Simulation summary

crystal	space group	system	functional	remark	result
germanium (Ge)	No. 227	silicon replacing germanium at the intrinsic stacking fault on the (111) plane, charge state 0, relative to its bulk site	r2SCAN (VASP)	not checked against measurements	site energy at 0.4 Å from the fault center (hexagonal stacking) 0.004 eV; site energy at 2.9 Å from the fault center (hexagonal stacking) 0.008 eV; segregation energy in a cubic-stacked layer 3.7 Å from the fault centre -0.004 eV; segregation energy in a cubic-stacked layer 10.3 Å from the fault centre 0.000 eV
silicon (Si)	No. 227	Sn substituting for Si at an extrinsic stacking fault (ESF) on (111), charge state 0, relative to its bulk site	HSE06 on r2SCAN geometries (VASP)	not checked against measurements	segregation energy in a cubic-stacked layer 1.2 Å from the fault centre -0.010 eV; site energy at 2.0 Å from the fault center (hexagonal stacking) -0.048 eV; site energy at 4.3 Å from the fault center (hexagonal stacking) -0.049 eV
indium phosphide (InP)	No. 216	Zr substituting for In at the (111) coherent twin boundary, rotation twin, charge state +1, relative to the same bulk site on the lower-energy side of the polar boundary	r2SCAN (VASP)	not checked against measurements; uncertain by about 0.005 eV from the potential step across the fault	relative defect energy ΔE at a hexagonal (h) site 1.3 Å from the fault mid-plane towards the anion-polar face -0.043 eV; segregation energy in a cubic-stacked layer 2.1 Å from the fault centre towards the cation face -0.030 eV; segregation energy E_seg (negative if favorable) in locally cubic stacking, 4.7 Å from the fault center on the anion-face side 0.007 eV; segregation energy in a cubic-stacked layer 5.6 Å from the fault centre towards the cation face 0.002 eV
Ag	Fm-3m	Te on Ag's site at the intrinsic stacking fault on (111), relative to its site in the bulk	r2SCAN (VASP)	not checked against measurements	site energy at 1.2 Å from the fault center (hexagonal stacking) -0.066 eV; segregation energy in a cubic-stacked layer 3.6 Å from the fault centre -0.034 eV; segregation energy in a cubic-stacked layer 5.9 Å from the fault centre -0.009 eV; segregation energy in a cubic-stacked layer 10.7 Å from the fault centre -0.002 eV
gallium arsenide (GaAs)	No. 216	H occupying an interstitial site at an APB on the (110) plane, with a lateral rigid-body translation from the ideal structure, +1 charge state, with respect to its preferred site in the bulk	HSE06 on r2SCAN geometries (VASP)	not checked against measurements	site energy ΔE for 2-fold Ga coordination, 0.0 Å from the central plane of the planar defect -0.784 eV
gold (Au)	No. 225	copper replacing gold at the intrinsic stacking fault on the (111) plane, bulk site taken as the zero of energy	PBEsol on rescaled r2SCAN geometries (VASP)	not checked against measurements	site energy at 1.2 Å from the fault center (hexagonal stacking) 0.028 eV; segregation energy in a cubic-stacked layer 3.6 Å from the fault centre 0.011 eV; segregation energy in a cubic-stacked layer 6.0 Å from the fault centre 0.001 eV
silicon carbide (SiC)	No. 186	Cu interstitial at the (6,2) double Shockley stacking fault on the (0001) plane, 4H host, Zhdanov sequence running toward the Si-terminated surface, +1 charge state, energy zero at its ground-state bulk site on the polar SF's lower-energy side	r2SCAN (VASP)	not checked against measurements; uncertain by about 0.01 eV from the potential step across the fault	relative energy of the site coordinated by 4 Si and 6 C atoms, 0.3 Å from the fault centre towards the anion-terminated face 1.724 eV; E_site (0.3 Å from the fault midplane toward the cation face, neighbors: 4 C) 0.114 eV; defect site energy at a distance of 2.2 Å from the central plane of the fault in the anion-face direction (coordination: 4 C) 0.051 eV; relative energy of the site coordinated by 4 Si and 6 C atoms, 2.2 Å from the fault centre towards the cation-terminated face 1.791 eV; relative energy of the site coordinated by 4 Si and 6 C atoms, 2.8 Å from the fault centre towards the anion-terminated face 1.653 eV; E_site (2.8 Å from the fault midplane toward the cation face, neighbors: 4 C) 0.181 eV
gallium phosphide (GaP)	No. 216	Mg substituting for Ga at the (111) coherent twin boundary, rotation twin, charge state -1, relative to the same bulk site on the lower-energy side of the polar boundary	r2SCAN (VASP)	not checked against measurements; uncertain by about 0.005 eV from the potential step across the fault	relative defect energy ΔE at a hexagonal (h) site 1.2 Å from the fault mid-plane towards the anion-polar face -0.023 eV; segregation energy in a cubic-stacked layer 2.0 Å from the fault centre towards the cation face -0.019 eV; segregation energy E_seg (negative if favorable) in locally cubic stacking, 4.3 Å from the fault center on the anion-face side 0.003 eV; segregation energy in a cubic-stacked layer 5.1 Å from the fault centre towards the cation face 0.003 eV; segregation energy E_seg (negative if favorable) in locally cubic stacking, 7.5 Å from the fault center on the anion-face side 0.003 eV
scandium trialuminide (Al3Sc)	No. 221	W substituting for Sc at the (111) coherent twin boundary, mirror twin, relative to the corresponding bulk site	RPBE on rescaled r2SCAN geometries (VASP)	not checked against measurements; the reference site may not be converged	site energy ΔE for 12-fold Al coordination, 0.0 Å from the central plane of the planar defect 0.025 eV; site energy ΔE for 12-fold Al coordination, 2.3 Å from the central plane of the planar defect -0.101 eV
copper (Cu)	No. 225	Al solute atom at the (111) surface, (557) vicinal, no reconstruction, ⟨110⟩/{100} steps, terrace width 12.4 Å, Al–Al separation 7.6 Å parallel to the step, energy zero: Al_Cu in the surface layer at mid-terrace	RPBE on rescaled PBEsol geometries	not checked against measurements	E_site (solute replacing Cu at the step edge) 0.14 eV; E_site (solute replacing top-layer Cu at the step foot) 0.02 eV; relative energy of the step-bound adatom configuration (additional Cu atom taken at the bulk energy per atom) 0.49 eV; energy of the terrace adatom site, with the extra Cu atom at its bulk chemical potential 1.23 eV
aluminum antimonide (AlSb)	No. 216	silicon replacing aluminum at the intrinsic stacking fault on the (111) plane, charge state +1, relative to its bulk site on the lower-energy side of the polar fault	HSE06 on r2SCAN geometries (VASP)	not checked against measurements; uncertain by about 0.005 eV from the potential step across the fault	relative energy of the site with local hexagonal stacking 0.5 Å from the fault midplane on the cation-face side 0.011 eV; relative defect energy ΔE at a hexagonal (h) site 3.1 Å from the fault mid-plane towards the anion-polar face 0.016 eV; segregation energy in a cubic-stacked layer 4.0 Å from the fault centre towards the cation face 0.000 eV
Ru	Fm-3m	Sn on Ru's site at the intrinsic stacking fault on (111), relative to its site in the bulk	PBEsol on rescaled r2SCAN geometries (VASP)	not checked against measurements; the reference site may not be converged	site energy at 1.1 Å from the fault center (hexagonal stacking) 0.752 eV; segregation energy in a cubic-stacked layer 3.2 Å from the fault centre 0.211 eV; segregation energy in a cubic-stacked layer 5.4 Å from the fault centre -0.075 eV
AlP	F-43m	interstitial He at the intrinsic stacking fault on (111), charge 0, relative to its lowest site in the bulk	r2SCAN (VASP)	not checked against measurements	relative energy of the site coordinated by 3 Al and 3 P atoms, 1.4 Å from the fault centre towards the cation-terminated face -0.207 eV; relative energy of the site coordinated by 3 Al and 3 P atoms, 1.7 Å from the fault centre towards the anion-terminated face -0.211 eV; E_site (4.4 Å from the fault midplane toward the cation face, neighbors: 4 Al) 0.005 eV; defect site energy at a distance of 10.7 Å from the central plane of the fault in the anion-face direction (coordination: 4 P) 0.284 eV
indium antimonide (InSb)	No. 216	interstitial Na atom at an intrinsic stacking fault (ISF) on (111), q = +1, with respect to the lowest-energy bulk site on the polar fault's low-energy side	PBEsol on rescaled r2SCAN geometries (VASP)	not checked against measurements; uncertain by about 0.005 eV from the potential step across the fault	relative energy of the site coordinated by 3 Sb and 3 In atoms, 1.8 Å from the fault centre towards the cation-terminated face -0.216 eV
aluminum nitride (AlN)	No. 216	N vacancy at the (111) intrinsic stacking fault, charge state +1, relative to its bulk site on the lower-energy side of the polar fault	PBEsol on rescaled r2SCAN geometries (VASP)	not checked against measurements; uncertain by about 0.02 eV from the potential step across the fault	relative defect energy ΔE at a hexagonal (h) site 0.3 Å from the fault mid-plane towards the anion-polar face 0.339 eV; relative energy of the site with local hexagonal stacking 2.2 Å from the fault midplane on the cation-face side 0.127 eV; segregation energy in a cubic-stacked layer 4.7 Å from the fault centre towards the cation face 0.016 eV
palladium (Pd)	No. 225	In solute atom at the (111) surface, (332) vicinal, no reconstruction, step B (close-packed, triangular microfacet), 12.7 Å terraces, 1 In/8.2 Å of step, vs. first-layer In_Pd at mid-terrace	r2SCAN+rVV10 on rescaled PBEsol geometries	not checked against measurements; run without spin, though the metal is nearly magnetic	E_site (solute replacing Pd at the step edge) -0.06 eV; E_site (solute replacing top-layer Pd at the step foot) 0.13 eV; relative energy of the step-bound adatom configuration (additional Pd atom taken at the bulk energy per atom) 0.34 eV; energy of the terrace adatom site, with the extra Pd atom at its bulk chemical potential 1.08 eV